Relaxed structures from a DFT study of an N vacancy near the interface of Al2SiO5 on GaN(0001)

They can include metastable forms and reference structures, such as a clean host or a free molecule. Learned potentials proposed many of the starting structures, and made any amorphous part.

A periodic cell (Al30Ga75H4N74O76Si15, charge +1), relaxed in r2SCAN:
274
Lattice="11.4785 0 0 -0.4415 11.47 0 0.5053 -0.5656 23.5528" pbc="T T T"
N 3.57 0.935 0.024
N 0.981 10.152 0.032
N 0.445 1.677 0.058
N 2.674 3.978 0.07
N 8.046 5.565 0.095
N 10.265 7.862 0.069
N 7.22 8.607 0.064
N 9.361 10.879 0.084
Ga 8.444 0.733 0.515
Ga 5.367 1.498 0.496
Ga 3.617 7.544 0.54
Ga 10.662 3.023 0.643
Ga 7.548 3.744 0.561
Ga 4.48 4.531 0.583
Ga 1.397 5.313 0.622
Ga 9.854 6.017 0.616
Ga 6.669 6.832 0.643
Ga 5.831 9.839 0.575
Ga 2.8 10.567 0.591
Ga 2.224 2.206 0.679
Ga 0.572 8.345 0.656
Ga 8.919 9.091 0.74
Ga -0.35 11.388 0.714
N 8.447 0.695 2.492
N 5.376 1.453 2.473
N 7.572 3.749 2.522
N 4.488 4.511 2.547
N 3.594 7.571 2.534
N 5.824 9.888 2.536
N 2.735 10.625 2.55
N 2.266 2.205 2.603
N 10.658 2.993 2.585
N 1.401 5.311 2.572
N 9.8 6.05 2.574
N 6.696 6.818 2.596
N 0.54 8.344 2.589
N -0.371 11.382 2.628
N 8.923 9.107 2.654
Ga 6.689 0.195 3.176
Ga 3.619 0.934 3.181
Ga 0.494 1.709 3.227
Ga 8.884 2.477 3.18
Ga 5.806 3.237 3.16
Ga 2.725 4.015 3.177
Ga 11.119 4.776 3.209
Ga 8.021 5.533 3.188
Ga 4.919 6.298 3.18
Ga 1.861 7.074 3.233
Ga 10.255 7.824 3.238
Ga 7.131 8.601 3.215
Ga 4.054 9.35 3.181
Ga 0.981 10.126 3.235
Ga 9.328 10.907 3.233
N 6.686 0.189 5.14
N 3.597 0.945 5.134
N 8.89 2.469 5.14
N 5.804 3.238 5.119
N 2.717 4.017 5.128
N 4.918 6.302 5.141
N 4.042 9.363 5.148
N 0.489 1.698 5.165
N 11.116 4.762 5.156
N 8.021 5.528 5.15
N 1.843 7.077 5.183
N 10.248 7.834 5.189
N 7.128 8.601 5.169
N 0.963 10.133 5.185
N 9.336 10.898 5.182
Ga 2.262 2.232 5.744
Ga 11.55 -0.08 5.824
Ga 8.447 0.695 5.8
Ga 5.349 1.464 5.772
Ga 10.657 2.981 5.781
Ga 7.563 3.739 5.771
Ga 4.483 4.516 5.762
Ga 1.401 5.284 5.783
Ga 9.794 6.037 5.775
Ga 6.682 6.805 5.77
Ga 3.616 7.582 5.802
Ga 0.536 8.357 5.833
Ga 8.898 9.104 5.793
Ga 5.797 9.873 5.796
Ga 2.729 10.642 5.817
N 5.327 1.467 7.718
N 2.211 2.261 7.667
N 10.653 2.975 7.742
N 7.561 3.728 7.736
N 4.479 4.511 7.723
N 1.391 5.294 7.736
N 9.808 6.031 7.723
N 6.679 6.798 7.727
N 11.544 -0.093 7.803
N 8.45 0.682 7.76
N 3.619 7.579 7.758
N 0.55 8.377 7.799
N 8.902 9.092 7.75
N 5.787 9.869 7.762
N 2.722 10.648 7.783
Ga 6.65 0.206 8.337
Ga 2.711 4.018 8.336
Ga 8.027 5.53 8.302
Ga 10.251 7.82 8.344
Ga 3.55 0.993 8.441
Ga 0.486 1.703 8.377
Ga 8.902 2.471 8.372
Ga 5.781 3.231 8.371
Ga 11.122 4.748 8.363
Ga 4.916 6.28 8.39
Ga 1.863 7.059 8.389
Ga 7.126 8.582 8.355
Ga 4.019 9.356 8.435
Ga 9.326 10.866 8.41
Ga 0.986 10.161 8.482
N 8.064 5.533 10.233
N 6.644 0.212 10.279
N 8.951 2.468 10.345
N 5.8 3.23 10.347
N 2.72 3.938 10.325
N 11.144 4.708 10.336
N 1.875 7.005 10.328
N 10.288 7.789 10.279
N 7.124 8.556 10.308
N 0.555 1.662 10.412
N 4.918 6.225 10.358
N 4.021 9.306 10.416
N 9.306 10.847 10.392
Ga 2.501 1.989 10.456
N 0.988 10.173 10.544
Ga 8.424 0.691 10.909
Ga 7.603 3.784 10.851
Ga 9.823 6.019 10.857
Ga 6.699 6.753 10.87
Ga 0.553 8.283 10.923
Ga 5.819 9.854 10.89
Ga 10.725 2.951 11.016
Ga 4.448 4.458 11.022
Ga 1.421 5.228 10.951
Ga 8.907 9.003 10.978
Ga 11.476 -0.069 11.092
Ga 5.475 1.476 11.097
Ga 3.61 7.46 11.12
Ga 2.757 10.425 11.356
O 3.642 1.217 11.794
H 9.099 8.697 12.46
O 5.915 10.328 12.609
O 7.695 3.844 12.706
O 9.809 5.72 12.72
O 6.84 6.389 12.657
O 0.936 8.155 12.713
O 8.396 1.003 12.798
O 5.786 1.796 12.936
O 4.059 3.924 12.893
O 1.168 5.341 12.867
O 3.575 6.888 12.876
O 10.958 0.202 12.975
O 10.951 3.072 13.021
O 3.25 10.03 13.055
Al 4.115 2.012 13.479
Al 7.366 2.295 13.471
Al 11.1 4.799 13.522
Al 8.207 5.452 13.508
Al 9.35 -0.077 13.808
Al 2.187 6.479 13.815
O 8.029 9.89 13.987
Al 11.214 1.627 14.062
Si 6.325 9.949 14.08
Al 6.236 6.939 14.246
Si 0.528 8.689 14.169
O 3.243 0.809 14.373
Si 4.256 4.554 14.424
Si 2.743 10.685 14.425
O 10.464 8.588 14.479
O 5.767 8.538 14.589
O 1.208 10.098 14.56
O 8 6.955 14.676
O 5.532 5.43 14.751
O 8.827 4.492 14.867
Al 8.8 8.489 14.87
O 1.234 7.442 15.034
O 4.231 3.034 15.094
O 2.94 5.297 15.111
O 9.874 0.911 15.212
O 0.901 1.82 15.238
O 7.453 2.305 15.151
O 6.066 11.094 15.155
O 11.213 5.261 15.294
O 3.538 10.358 15.867
Si 9.786 4.792 16.059
O 8.657 9.308 16.347
Al 0.131 6.795 16.406
Si 6.885 2.425 16.597
Al 1.287 1.132 16.728
Al 5.254 11.046 16.669
O 5.535 1.472 16.821
Al 3.975 2.376 16.76
Al 9.615 1.35 16.934
O 10.103 3.392 16.884
Al 2.736 4.991 17.007
O 9.707 6.149 16.986
O 0.874 10.829 17.008
O 1.668 3.524 17.166
O 6.7 3.884 17.192
O 11.235 8.295 17.228
O 2.935 1.097 17.325
O 1.46 6.207 17.42
Al 2.721 10.71 17.443
O 7.95 1.607 17.566
O 4.092 3.902 17.666
O 3.885 6.614 17.681
O 6.703 6.796 17.697
O 6.59 10.139 17.746
Si 8.202 9.714 17.787
O 11.323 1.464 17.932
Al 11.621 3.336 17.881
Si 0.444 9.526 17.924
O 9.474 -0.28 18.108
Al 8.407 6.748 18.23
O 2.061 9.101 18.159
O 4.29 10.824 18.227
Al 2.421 7.359 18.435
Si 5.315 6.911 18.501
Al 5.64 4.112 18.57
O 8.493 8.46 18.765
O 4.991 8.323 19.242
Al 5.508 10.06 19.23
O 11.238 10.174 19.203
Al 10.77 0.145 19.262
O 11.238 4.216 19.312
O 8.731 5.348 19.302
Al 7.557 1.727 19.422
O 9.136 2.608 19.548
O 5.395 5.597 19.524
O 6.192 2.794 19.584
Si 9.665 4.164 19.782
O 7.176 0.046 19.95
O 2.055 6.996 20.034
O 10.652 0.912 20.899
O 5.369 10.033 21.078
O 1.718 -0.35 21.285
O 1.379 2.584 21.29
O 2.311 4.739 21.279
O 9.379 7.293 21.3
O 6.346 7.498 21.343
O 2.922 9.083 21.348
O 7.612 1.951 21.36
O 4.585 2.611 21.389
O 10.036 3.876 21.392
O 8.054 9.831 21.358
Si 6.206 2.927 21.542
O 6.665 4.467 21.475
Al 5.649 5.881 21.509
O 0.297 6.06 21.48
Si 2.392 6.369 21.48
O 4.033 6.697 21.479
Al 4.592 8.455 21.545
O 0.215 8.671 21.453
Si 6.78 10.794 21.494
Al 9.397 2.161 21.556
Al 0.429 4.258 21.554
Al 7.921 8.12 21.73
Al 0.804 1.007 21.762
Al 3.024 3.217 21.777
Si 1.506 9.614 21.809
Si 10.864 7.338 21.868
H 4.027 0.367 22.555
H 8.519 5.012 22.628
H 9.861 10.231 22.619
N 7.173 -0.34 23.258
N 9.439 1.939 23.44
N 6.286 2.702 23.422
N 2.302 6.538 23.361
N 11.674 4.187 23.507
N 5.455 5.726 23.522
N 4.615 8.749 23.495

A periodic cell (Al30Ga75H4N74O76Si15, charge +2, net moment 1 μB), relaxed in r2SCAN:
274
Lattice="11.4785 0 0 -0.4415 11.47 0 0.5053 -0.5656 23.5528" pbc="T T T"
N 3.593 0.923 0.04
N 0.477 1.666 0.087
N 2.706 3.963 0.084
N 8.08 5.541 0.085
N 10.285 7.836 0.065
N 7.241 8.602 0.064
N 0.992 10.13 0.056
N 9.384 10.865 0.095
Ga 8.461 0.701 0.543
Ga 5.389 1.494 0.498
Ga 3.632 7.53 0.549
Ga 7.575 3.734 0.591
Ga 4.517 4.512 0.58
Ga 1.418 5.293 0.627
Ga 9.879 5.999 0.619
Ga 6.7 6.818 0.638
Ga 5.848 9.823 0.584
Ga 2.812 10.556 0.611
Ga 2.256 2.195 0.703
Ga 10.712 3.005 0.696
Ga 0.584 8.323 0.666
Ga 8.945 9.07 0.739
Ga -0.328 11.376 0.737
N 8.468 0.671 2.514
N 5.395 1.436 2.487
N 7.595 3.727 2.548
N 3.612 7.546 2.546
N 5.843 9.868 2.547
N 2.293 2.181 2.631
N 10.692 2.969 2.63
N 4.511 4.482 2.556
N 1.421 5.279 2.585
N 9.825 6.022 2.581
N 6.722 6.795 2.594
N 0.557 8.319 2.603
N 2.752 10.607 2.575
N 8.947 9.085 2.655
N -0.349 11.368 2.656
Ga 6.709 0.173 3.185
Ga 3.643 0.913 3.208
Ga 8.911 2.453 3.2
Ga 5.828 3.215 3.18
Ga 2.748 3.987 3.202
Ga 11.141 4.756 3.239
Ga 8.045 5.515 3.201
Ga 4.944 6.273 3.178
Ga 1.877 7.044 3.24
Ga 10.27 7.798 3.245
Ga 7.155 8.578 3.214
Ga 4.073 9.324 3.186
Ga 0.996 10.099 3.25
Ga 9.35 10.88 3.249
Ga 0.53 1.687 3.27
N 5.825 3.208 5.146
N 4.941 6.265 5.142
N 6.711 0.161 5.152
N 3.621 0.91 5.184
N 0.53 1.676 5.22
N 8.919 2.443 5.163
N 2.732 3.968 5.172
N 11.133 4.734 5.188
N 8.039 5.504 5.164
N 1.855 7.036 5.191
N 10.255 7.804 5.197
N 7.15 8.572 5.168
N 4.061 9.327 5.157
N 0.973 10.099 5.205
N 9.356 10.871 5.198
Ga 11.563 -0.105 5.847
Ga 8.472 0.669 5.812
Ga 5.388 1.432 5.784
Ga 2.295 2.192 5.819
Ga 10.682 2.954 5.82
Ga 7.591 3.717 5.782
Ga 4.499 4.489 5.78
Ga 1.418 5.248 5.812
Ga 9.809 6.011 5.796
Ga 6.7 6.782 5.779
Ga 3.631 7.537 5.793
Ga 0.542 8.315 5.834
Ga 8.913 9.076 5.809
Ga 5.823 9.839 5.789
Ga 2.741 10.587 5.819
N 7.586 3.705 7.748
N 4.482 4.477 7.743
N 9.816 6 7.746
N 6.689 6.778 7.739
N 3.624 7.523 7.741
N 5.814 9.833 7.747
N 11.55 -0.106 7.822
N 8.472 0.662 7.772
N 5.369 1.427 7.758
N 2.283 2.171 7.822
N 10.691 2.937 7.789
N 1.411 5.236 7.77
N 0.544 8.323 7.794
N 8.91 9.071 7.77
N 2.721 10.578 7.815
Ga 3.618 0.89 8.32
Ga 8.032 5.513 8.32
Ga 6.7 0.143 8.354
Ga 8.921 2.445 8.397
Ga 5.807 3.224 8.362
Ga 2.731 3.974 8.407
Ga 11.129 4.724 8.398
Ga 4.93 6.252 8.399
Ga 1.87 7.023 8.39
Ga 10.245 7.791 8.368
Ga 7.139 8.557 8.39
Ga 4.067 9.279 8.403
Ga 9.335 10.846 8.435
Ga 0.512 1.665 8.465
Ga 0.94 10.102 8.469
N 6.67 0.156 10.294
N 5.778 3.219 10.325
N 8.041 5.525 10.252
N 1.871 7.016 10.326
N 10.26 7.778 10.305
N 4.062 9.242 10.345
O 3.641 0.843 10.367
N 8.922 2.458 10.376
N 2.714 3.968 10.383
N 11.132 4.705 10.371
N 4.923 6.22 10.364
N 7.123 8.554 10.352
N 9.288 10.852 10.409
N 0.51 1.657 10.488
N 0.901 10.14 10.494
Ga 8.409 0.678 10.95
Ga 5.433 1.431 10.932
Ga 7.576 3.779 10.854
Ga 9.795 6.013 10.88
Ga 6.692 6.755 10.91
Ga 0.532 8.265 10.934
Ga 4.468 4.48 11.035
Ga 1.4 5.273 10.986
Ga 8.901 9.011 11.018
Ga 5.802 9.832 10.973
Ga 2.731 10.427 11.039
Ga 2.259 2.22 11.093
Ga 10.664 2.964 11.067
Ga 3.615 7.471 11.111
Ga 11.425 -0.086 11.164
H 9.126 8.837 12.516
O 7.547 3.846 12.706
O 9.749 5.711 12.735
O 6.798 6.426 12.708
O 0.849 7.996 12.738
O 5.801 10.275 12.715
O 8.183 1.004 12.834
O 5.476 1.752 12.788
O 3.1 10.142 12.764
O 4.093 4.058 12.927
O 1.172 5.345 12.893
O 3.556 6.96 12.875
O 10.764 0.291 13.01
O 10.903 3.113 13.042
Al 7.091 2.288 13.392
Al 11.082 4.84 13.527
Al 8.145 5.448 13.545
Al 3.954 2.24 13.554
Al 2.122 6.62 13.782
Al 9.182 0.005 13.902
O 2.929 0.918 13.901
Al 11.08 1.685 14.12
Si 0.412 8.701 14.131
O 7.932 9.926 14.099
Si 2.498 10.778 14.099
Si 6.214 9.973 14.212
O 0.936 10.221 14.162
Al 6.215 6.983 14.315
Si 4.218 4.68 14.465
O 10.386 8.491 14.536
O 7.965 6.977 14.736
O 5.72 8.552 14.748
O 5.538 5.461 14.84
O 8.81 4.482 14.873
Al 8.732 8.526 14.972
O 7.055 2.478 15.055
O 4.048 3.134 15.127
O 2.938 5.471 15.117
O 1.22 7.58 15.078
O 6.433 -0.314 15.272
O 9.718 1.027 15.283
O 0.782 1.869 15.303
O 11.223 5.3 15.289
O 3.217 10.362 15.475
Si 9.792 4.817 16.041
Al 0.143 6.834 16.434
O 8.742 9.405 16.433
Al 1.174 0.875 16.61
Si 6.715 2.576 16.568
O 10.18 3.387 16.788
O 0.771 10.629 16.755
Al 6.152 -0.023 16.939
O 5.35 1.707 16.908
Al 3.652 2.538 16.862
Al 2.875 5.162 17.01
O 9.714 6.162 16.973
Al 9.547 1.494 17.068
O 1.945 3.547 17.076
Al 2.834 10.656 17.142
O 2.827 1 17.194
O 6.865 3.973 17.291
O 7.695 1.44 17.395
O 1.504 6.237 17.417
O 11.253 8.217 17.433
Al 0.332 3.291 17.65
O 4.194 4.039 17.692
O 3.922 6.674 17.681
O 6.76 6.842 17.767
O 11.413 1.45 17.875
Si 0.501 9.524 17.917
Si 8.321 9.74 17.907
O 6.721 10.179 17.911
O 4.39 10.823 18.013
O 2.147 9.157 18.09
O 9.486 -0.194 18.235
Al 8.481 6.729 18.277
Al 2.437 7.415 18.442
Si 5.349 6.944 18.525
Al 5.715 4.173 18.61
O 8.606 8.442 18.821
O 9.208 2.525 19.095
O 11.349 4.136 19.087
Al 5.452 10.045 19.217
O 11.386 10.304 19.17
Al 10.866 0.237 19.263
O 8.842 5.271 19.267
O 4.956 8.339 19.258
Al 7.606 1.757 19.42
O 6.258 2.845 19.618
Si 9.794 4.035 19.569
O 5.423 5.645 19.561
O 7.098 0.155 20.028
O 2.075 7 20.035
O 10.708 0.939 20.925
O 5.344 10.041 21.067
O 10.153 3.717 21.189
O 1.753 -0.366 21.331
O 7.798 2.112 21.284
O 1.454 2.569 21.303
O 2.338 4.74 21.289
O 9.378 7.287 21.309
O 8.034 9.843 21.323
O 4.656 2.672 21.392
O 6.345 7.532 21.358
O 2.926 9.055 21.373
Si 6.289 2.982 21.512
O 6.722 4.528 21.494
Al 5.67 5.905 21.526
O 0.278 6.018 21.453
Si 2.42 6.371 21.479
O 4.052 6.699 21.5
O 0.223 8.651 21.455
Si 6.758 10.796 21.491
Al 0.48 4.228 21.557
Al 4.602 8.458 21.566
Al 9.508 2.12 21.692
Al 7.933 8.135 21.726
Al 0.869 1.006 21.791
Al 3.082 3.227 21.786
Si 1.513 9.591 21.832
Si 10.87 7.309 21.857
H 4.039 0.347 22.572
H 8.528 4.987 22.617
H 9.895 10.224 22.628
N 7.19 -0.339 23.256
N 6.344 2.688 23.4
N 2.313 6.521 23.368
N 9.48 1.92 23.524
N 11.687 4.157 23.5
N 5.476 5.718 23.536
N 4.628 8.742 23.514

A periodic cell (Al30Ga75H4N74O76Si15, charge +3), relaxed in r2SCAN:
274
Lattice="11.4785 0 0 -0.4415 11.47 0 0.5053 -0.5656 23.5528" pbc="T T T"
N 3.58 0.917 0.046
N 0.466 1.663 0.098
N 2.695 3.958 0.082
N 8.067 5.531 0.094
N 10.275 7.828 0.064
N 7.23 8.595 0.067
N 0.979 10.122 0.063
N 9.373 10.854 0.1
Ga 8.446 0.685 0.547
Ga 5.377 1.485 0.498
Ga 3.617 7.522 0.549
Ga 7.563 3.726 0.604
Ga 4.504 4.507 0.58
Ga 1.404 5.287 0.621
Ga 9.87 5.989 0.619
Ga 6.689 6.809 0.643
Ga 5.837 9.814 0.586
Ga 2.798 10.55 0.619
Ga 2.246 2.191 0.707
Ga 10.704 3.003 0.703
Ga 0.576 8.311 0.67
Ga 8.936 9.058 0.743
Ga -0.341 11.369 0.743
N 8.459 0.65 2.52
N 5.387 1.417 2.492
N 2.285 2.164 2.638
N 10.684 2.952 2.639
N 7.586 3.707 2.559
N 4.503 4.462 2.559
N 1.412 5.258 2.587
N 9.819 6.001 2.586
N 6.714 6.774 2.601
N 3.603 7.525 2.551
N 0.55 8.297 2.609
N 5.834 9.848 2.551
N 2.743 10.588 2.585
N 8.939 9.064 2.661
N -0.358 11.349 2.664
Ga 6.7 0.152 3.188
Ga 3.635 0.894 3.212
Ga 8.903 2.431 3.205
Ga 5.818 3.195 3.187
Ga 2.74 3.969 3.205
Ga 11.136 4.737 3.246
Ga 8.039 5.494 3.206
Ga 4.936 6.25 3.182
Ga 1.869 7.02 3.243
Ga 10.263 7.776 3.248
Ga 7.147 8.556 3.217
Ga 4.065 9.302 3.188
Ga 0.522 1.667 3.274
Ga 0.987 10.078 3.253
Ga 9.341 10.858 3.252
N 6.706 0.131 5.159
N 3.616 0.88 5.197
N 0.524 1.645 5.231
N 8.915 2.411 5.173
N 5.82 3.179 5.16
N 2.729 3.935 5.183
N 11.133 4.702 5.203
N 8.037 5.472 5.172
N 4.935 6.227 5.153
N 1.85 6.997 5.202
N 10.25 7.771 5.205
N 7.144 8.539 5.174
N 4.056 9.293 5.165
N 0.967 10.067 5.216
N 9.349 10.838 5.205
Ga 11.554 -0.138 5.848
Ga 8.468 0.636 5.818
Ga 5.388 1.401 5.785
Ga 2.287 2.16 5.819
Ga 10.676 2.921 5.826
Ga 7.588 3.685 5.788
Ga 4.492 4.453 5.794
Ga 1.418 5.209 5.827
Ga 9.806 5.979 5.802
Ga 6.696 6.747 5.779
Ga 3.627 7.501 5.793
Ga 0.538 8.278 5.835
Ga 8.908 9.043 5.81
Ga 5.82 9.807 5.789
Ga 2.736 10.553 5.816
N 6.686 6.731 7.743
N 3.625 7.475 7.747
N 11.54 -0.15 7.832
N 8.471 0.621 7.785
N 5.373 1.388 7.769
N 2.273 2.123 7.842
N 10.689 2.894 7.805
N 7.587 3.664 7.762
N 4.472 4.425 7.776
N 1.421 5.177 7.801
N 9.819 5.957 7.758
N 0.547 8.274 7.801
N 8.908 9.027 7.776
N 5.814 9.793 7.752
N 2.722 10.535 7.828
Ga 3.622 0.851 8.293
Ga 8.033 5.473 8.325
Ga 6.701 0.1 8.359
Ga 8.921 2.402 8.408
Ga 5.814 3.18 8.375
Ga 2.729 3.908 8.445
Ga 11.13 4.679 8.409
Ga 4.931 6.206 8.4
Ga 1.874 6.973 8.393
Ga 10.245 7.75 8.369
Ga 7.136 8.51 8.387
Ga 4.071 9.231 8.394
Ga 9.325 10.797 8.444
Ga 0.5 1.615 8.467
Ga 0.933 10.057 8.459
N 6.671 0.109 10.305
N 5.795 3.167 10.349
N 8.046 5.487 10.26
N 1.881 6.942 10.334
N 10.266 7.738 10.311
N 7.115 8.499 10.346
N 4.067 9.185 10.345
O 3.635 0.835 10.387
N 8.934 2.408 10.395
N 11.142 4.653 10.387
N 4.923 6.16 10.372
N 9.274 10.793 10.428
N 0.504 1.586 10.53
N 2.716 3.825 10.497
N 0.898 10.093 10.487
Ga 7.597 3.741 10.863
Ga 9.804 5.972 10.876
Ga 6.694 6.708 10.925
Ga 0.542 8.209 10.918
Ga 8.41 0.633 10.975
Ga 5.458 1.381 10.957
Ga 4.488 4.426 11.043
Ga 1.407 5.205 11.012
Ga 8.886 8.949 11.029
Ga 5.809 9.779 10.972
Ga 2.734 10.367 10.98
Ga 2.256 2.04 11.053
Ga 10.668 2.924 11.097
Ga 3.624 7.413 11.106
Ga 11.401 -0.155 11.181
H 9.055 8.727 12.527
O 7.576 3.841 12.716
O 9.762 5.711 12.735
O 6.797 6.408 12.732
O 0.917 8.041 12.731
O 5.822 10.228 12.708
O 3.146 10.369 12.718
O 5.497 1.729 12.822
O 8.184 0.996 12.858
O 1.181 5.372 12.906
O 3.578 6.972 12.887
O 10.75 0.304 13.015
O 4.108 4.048 12.957
O 2.692 1.284 13.082
O 10.946 3.12 13.067
Al 7.121 2.293 13.409
Al 11.095 4.858 13.537
Al 4.041 2.308 13.596
Al 8.167 5.455 13.552
Si 2.784 -0.327 13.842
Al 2.12 6.676 13.772
Al 9.197 0.032 13.946
O 0.916 10.353 14.009
Al 11.129 1.683 14.13
Si 0.453 8.796 14.092
O 7.953 9.947 14.108
Si 6.238 9.975 14.211
Al 6.236 6.994 14.342
Si 4.201 4.711 14.49
O 10.425 8.601 14.494
O 7.996 7.007 14.733
O 5.726 8.566 14.775
O 8.849 4.508 14.89
O 5.527 5.476 14.868
Al 8.774 8.556 14.971
O 7.02 2.531 15.06
O 2.92 5.501 15.121
O 1.268 7.703 15.071
O 0.966 1.737 15.185
O 4.006 3.138 15.162
O 3.517 -0.256 15.265
O 6.442 -0.296 15.251
O 9.768 1.086 15.311
O 11.245 5.392 15.276
Si 9.832 4.883 16.05
Al 0.181 6.911 16.421
O 8.774 9.443 16.431
Si 6.703 2.619 16.58
Al 1.193 0.941 16.655
O 0.859 10.681 16.674
O 10.25 3.462 16.797
Al 6.226 0.024 16.923
O 5.344 1.746 16.923
Al 3.648 2.575 16.938
Al 2.874 5.209 17.021
O 9.74 6.222 16.983
Al 2.839 10.831 17.031
Al 9.558 1.56 17.116
O 1.922 3.598 17.073
O 6.864 4.009 17.306
O 2.783 1.102 17.4
O 7.687 1.452 17.37
O 1.522 6.306 17.411
O 11.273 8.305 17.386
O 3.947 6.692 17.649
Al 0.346 3.362 17.732
O 4.183 4.079 17.721
O 6.783 6.883 17.756
O 11.412 1.507 17.868
Si 0.576 9.583 17.855
Si 8.347 9.767 17.909
O 6.747 10.206 17.907
O 4.411 10.817 17.879
O 2.217 9.208 17.979
O 9.505 -0.163 18.251
Al 8.497 6.765 18.283
Al 2.496 7.481 18.431
Si 5.367 6.967 18.504
Al 5.717 4.198 18.631
O 8.639 8.472 18.82
O 9.197 2.551 19.044
O 0.003 10.384 19.104
O 11.353 4.162 19.181
O 4.934 8.361 19.213
Al 5.431 10.062 19.172
Al 10.89 0.255 19.271
O 8.838 5.291 19.259
Al 7.599 1.769 19.433
O 6.251 2.853 19.615
Si 9.768 4.052 19.593
O 5.439 5.682 19.552
O 7.073 0.168 20.018
O 2.084 7.022 20.006
O 10.702 0.954 20.925
O 5.318 10.046 21.035
O 10.106 3.72 21.206
O 1.735 -0.364 21.345
O 7.798 2.122 21.276
O 1.444 2.573 21.299
O 2.331 4.745 21.267
O 9.366 7.285 21.309
O 8.013 9.844 21.311
O 4.647 2.679 21.389
O 0.29 6.036 21.445
O 6.327 7.549 21.355
O 2.907 9.057 21.374
Si 6.278 2.988 21.52
Al 0.468 4.233 21.527
O 6.706 4.535 21.489
Al 5.658 5.919 21.529
Si 2.401 6.38 21.458
O 4.038 6.708 21.494
O 0.2 8.664 21.451
Si 6.733 10.792 21.477
Al 4.584 8.468 21.575
Al 9.498 2.115 21.72
Al 7.921 8.138 21.729
Al 0.864 1.014 21.803
Al 3.072 3.234 21.782
Si 1.496 9.594 21.84
Si 10.86 7.315 21.857
H 4.023 0.338 22.578
H 8.515 4.973 22.626
H 9.888 10.213 22.634
N 7.172 -0.346 23.248
N 6.335 2.682 23.399
N 2.304 6.515 23.364
N 9.467 1.908 23.543
N 11.675 4.152 23.487
N 5.465 5.715 23.537
N 4.615 8.74 23.518
